Ba2AuSn3 [Fmmm, orthorhombic]
functional: PBEsol
density of states within about 0.4 eV of the Fermi energy: 0.418 states/eV per atom

HfZr3Se8 [R-3m, rhombohedral]
functional: rVV10
remark: doubtful: the gap is so narrow that the bands may be inverted
reciprocal of the direction-averaged inverse hole effective mass: 0.253 m_0

La2Ir3Ga [R-3m, rhombohedral], neutral missing Ga atom, 24-atom cell, from the pure elements
functional: vdW-DF3-opt1
remark: doubtful: it includes the strain energy of another functional's geometry
energy of formation: 2.78 eV

LiVF4 [Cmmm, orthorhombic]
functional: PBEsol
E_form: -2.89 eV per atom

Cr2AgS4 [C2/m, monoclinic]
functional: PBEsol
density of states within about 0.2 eV of the Fermi energy: 0.397 states/eV per atom
electron spin polarization in an energy window around EF: 90.84 %
largest local spin magnetic moment μ_spin: 2.463 Bohr magnetons

BaWFeP2 (100) [I-4m2, tetragonal], 5.8 Å film
functional: vdW-DF2
surface energy per unit area: 1.15 J m⁻²

filled skutterudite EuFe4P12, Mn at the Fe position, 1 in 8
functional: OFR2
density of states within about 0.4 eV of the Fermi energy: 0.538 states/eV per atom
electron spin polarization in an energy window around EF: 33.77 %
total magnetic moment per cell: 14 Bohr magnetons
largest local spin magnetic moment μ_spin: 6.173 Bohr magnetons

In4PAs3 [R-3m, rhombohedral]
functional: PBEsol
E_form: -0.05 eV per atom